First-principles data

[DFT-r2SCAN] FrK2F3 (P-3m1, No. 164): a-axis lattice constant = 3.970 Å, length of lattice vector c = 9.696 Å, ρ_calc = 4.495 g/cm3, average nearest-neighbour interatomic distance = 2.760 Å, shortest F–neighbor distance in the first coordination shell = 2.709 Å, longest F bond length in the first coordination shell = 3.011 Å